Calculated properties

RPBE//rev-vdW-DF2 predicts that the reaction Rh(acac)* → Rh(CH3C(O)CHC(CH2)O)* + H* on Rh(211) (acac: acetylacetonate) (remark: this method puts whole depositions too far uphill) has a reaction energy at infinite separation of the adsorbed species of -0.29 eV.